{"formula": "zinc blende MgSe", "sg": "F-43m", "case": "+2.25% biaxial strain in the (111) plane", "xc": "DD-r²SCANH", "theoretical energy band gap [eV]": 4.16, "observed": "unstrained MgSe (zincblende, F-43m): band gap = 4.0 eV"}
{"formula": "SiO2", "sg": "C2", "xc": "hybrid DFT (HSE06)", "theoretical energy band gap [eV]": 7.44, "observed": "SiO2 (phase not stated): band gap = 9.0 eV (indirect)"}
{"formula": "Nb3Te2", "sg": "I4/mmm", "case": "+2% biaxial strain in the (001) plane", "xc": "DFT (LDA)", "theoretical energy band gap [eV]": 0.00}
{"formula": "K2TlInO4", "sg": "P2/m", "xc": "TASK", "theoretical energy band gap [eV]": 2.49}